Compound & Space group & Case & Method & Remark & Substitution energy E$_{sub}$ [eV] \\
\hline
Sn$_2$PtSe$_6$ & C2/m & Bi substituting for Se (Bi$_\text{Se}$) (next to 1 Pt and 2 Sn), substitution level 1/18 & MS1 & doubtful: it includes the strain energy of another functional's geometry & 1.50 \\
Nb2WReSe8 & Pmm2 & Ta substituting for Re, 1 in 4 & r2SCAN & doubtful: it includes the strain energy of another functional's geometry & -3.39 \\
Ca$_3$MgN & Pm$\bar{3}$m & Fe substituting for Mg (Fe$_\text{Mg}$), substitution level 1/8 & MACE-MPA-0 (machine-learned potential) & - & 1.94 \\
wurtzite-stannite Cu2ZnGeS4 & Pmn21 & P substituting for S (site 1 of 3), 1 in 16 & r2SCAN & - & 1.27 \\
TiIr$_2$Ga & P4/mmm & Sn substituting for Ga (Sn$_\text{Ga}$), substitution level 1/8 & r2SCAN & - & 1.19 \\
Cd$_7$S$_3$Se$_2$Te$_2$ & Imm2 & Br substituting for Te (Br$_\text{Te}$), substitution level 1/4 & HSE06 & - & 0.51 \\
RuNiCu & P3m1 & Ag substituting for Ru (Ag$_\text{Ru}$), substitution level 1/9 & r2SCAN & doubtful & 0.67 \\
Cs$_4$Rb$_2$SbBi & P$\bar{6}$m2 & K substituting for Cs (K$_\text{Cs}$) (next to 1 Bi, 4 Cs, 3 Rb and 3 Sb), substitution level 1/16 & r2SCAN & - & 0.13 \\
Cu$_3$AsS$_4$ & P$\bar{4}$3m & vanadium substituting for As, substitution level 1/4 & PBEsol & - & -2.17 \\
Y$_2$CS & P6$_3$/mmc & As substituting for C (As$_\text{C}$), substitution level 1/8 & HSE06 & doubtful: it includes the strain energy of another functional's geometry & -1.52 \\
CaAg6Al6 & C2/m & Cd substituting for Ag (site 3 of 3), 1 in 12 & PBEsol & - & 0.55 \\
chalcopyrite AgGaSe2 & I-42d & Mo substituting for Ga, 1 in 10 & PBEsol & - & 2.43 \\
Pt$_2$Al & Pnma & Sn substituting for Pt (Sn$_\text{Pt}$) (site 1 of 2), substitution level 1/16 & r²SCAN-L & doubtful: it includes the strain energy of another functional's geometry & 1.32 \\
Zr2PtPdCu2In2 & P-4m2 & Fe substituting for Cu (site 1 of 2), 1 in 8 & MACE-MPA-0 (machine-learned potential) & - & 0.58 \\
SrSn$_2$Te$_3$ & C2/m & S substituting for Te (S$_\text{Te}$) (site 1 of 2), substitution level 1/15 & PBEsol & - & -0.44 \\
θ-MnN & I4/mmm & Sb substituting for Mn, 1 in 16 & HSE06 & - & 2.24 \\
Mg$_2$HfZrN$_4$ & P2/m & Y substituting for Zr (Y$_\text{Zr}$), substitution level 1/4 & SOGGA & - & 2.20 \\
delafossite PdCoO$_2$ & - & Y substituting for Pd (Y$_\text{Pd}$), substitution level 1/7 & r2SCAN & - & -3.99 \\
A15 Mo$_3$Ge & Pm$\bar{3}$n & Pt substituting for Mo (Pt$_\text{Mo}$), substitution level 1/24 & r2SCAN & - & 1.27 \\
Al$_6$P$_2$As$_3$Sb & P3m1 & Te substituting for As (Te$_\text{As}$) (site 3 of 3), substitution level 1/12 & r2SCAN & - & 1.50 \\
FeAl$_6$ & Cmcm & Co substituting for Al (Co$_\text{Al}$) (site 3 of 3), substitution level 1/24 & HSE06 & - & 0.68 \\
FeCu$_4$S$_4$ & I$\bar{4}$2m & Co substituting for Fe (Co$_\text{Fe}$), substitution level 1/4 & PBEsol & - & 0.70 \\
Al6C3N2 & R-3m & F substituting for C (6-fold site), 1 in 12 & HSE06 & - & 0.08 \\
SrLaRh$_5$As$_2$ & P4/mmm & Zr substituting for La (Zr$_\text{La}$), substitution level 1/4 & PBEsol & - & -1.15 \\